r2SCAN+rVV10 gives the reaction Mo(CO)6 → Mo(CO)5* + CO on pristine amorphous HfO2 (simulation cell cross-section 1.19 nm²) (remark: one patch of a glass that a learned potential made) an E_des of the gaseous product of 0.26 eV.